Computed values

With PBEsol ΔSCF on HSE06 geometries, we obtain for a C atom (bonded to 1 H at 1.10 Å and 3 Si at 1.90 to 2.15 Å; 2.2 Å from the defect's centre; 0.9 Å into the amorphous SiO2 from the interface at the Si face (0001) of 4H-SiC) at an O vacancy (charge +1; spin moment 1 μB; 2.0 Å into the amorphous SiO2 from the interface at the Si face (0001) of 4H-SiC) in a stack of nitrided SiO2 on the (0001) and (000-1) faces of 4H-SiC (remark: atoms' shifts narrowly missed their lab check; one small model of the interface; atoms move off their sites; the carrier is trapped on other atoms nearby; includes this model's interface dipole) a C 1s initial-state shift with respect to the average binding energy in the interior of the 4H-SiC without the defect of 0.81 eV and a final-state contribution to the C 1s core-level shift relative to the mean line inside defect-free 4H-SiC of -0.08 eV.
With r2SCAN ΔSCF on r2SCAN+rVV10 geometries, we obtain for a C atom (in C6H18N3Ti; bonded to 3 H and N; C-N 1.44 Å) of the adsorbed product of the step Ti(NMe2)4 → Ti(NMe2)3* + NMe2* on clean Ru(0001) (areal coverage of 0.99 per square nanometer) (remark: not checked against measurements; the product may have lower forms) an initial-state part of the C 1s shift (relative to C bonded to 3 H and N in gaseous Ti(NMe2)4, a mean over 8 such atoms, after adding the adsorbate-free surface's work function) of 1.55 eV.
With r2SCAN ΔSCF on r2SCAN+rVV10 geometries, we obtain for a C atom (in C9H17N2O3Zr; bonded to H, 2 C and Zr; C-C 1.38 to 1.42 Å, C-Zr 2.53 Å) of the adsorbed product of the step O-Zr(C5H5)(NMe2)2* + O3 → O-Zr(NMe2)2(C5H5O3)* (earlier: ZrCp(NMe2)3 binds at O-H and loses NMe2 as HNMe2) on α-cristobalite SiO2 (101) with silanol number αOH = 4.9 nm⁻² (single silanols) (areal coverage of 0.61 per square nanometer) (remark: not checked against measurements; the product may have lower forms) an initial-state part of the C 1s shift (relative to C bonded to H, 2 C and Zr in gaseous ZrCp(NMe2)3) of 1.68 eV.
With r2SCAN ΔSCF on r2SCAN+rVV10 geometries, we obtain for a C atom (bonded to O and 2 C; one of 2 alike) of intact adsorbed hexafluoroacetylacetone (enol) on fluorinated wurtzite ZnO(10-10) with 11.9 F per nm² (areal coverage of 0.75 per square nanometer) (remark: not checked against measurements; the surface is metastable, as it has a lower form; at best metastable, as a reacted form is lower; a bond of the surface opens) an initial-state part of the C 1s shift (relative to C bonded to O and 2 C in gaseous Hhfac, a mean over 2 such atoms) of 1.37 eV.